r2SCAN+U gives TiNiMgO<sub>4</sub> (space group Imma) an enthalpy of formation of -2.6 eV/atom.
r2SCAN+U+rVV10 gives MnInGaO4 (space group R3m) a net magnetic moment μ of 0.0 μB per atom.